Computed values

[DFT-HSE06] TiLiTe₂ (#164): theoretical least direct gap = 1.10 eV
[DFT-HSE06] Sn₂OF₂ (#12): theoretical least direct gap = 3.37 eV, theoretical band gap with spin-orbit coupling = 3.11 eV, theoretical least direct gap with spin-orbit coupling = 3.35 eV